{"formula": "Li14MgF16", "sg": "I4/mmm", "case": "element: Li, temperature: 800, vacancies: 0", "xc": "PET-MAD corrected by r2SCAN, by classical dynamics", "log10 tracer self-diffusion coefficient of lithium at 800 K with no defects introduced (DFT-corrected force-field MD, value or upper bound) [cm²/s]": -6.11, "log₁₀ σ_Li (ionic, 800 K, perfect crystal, MD with DFT-corrected potential, value or upper limit) [S/cm]": -0.92, "activation energy of lithium self-diffusion in the defect-free crystal from molecular dynamics with a DFT-corrected interatomic potential [eV]": 0.58}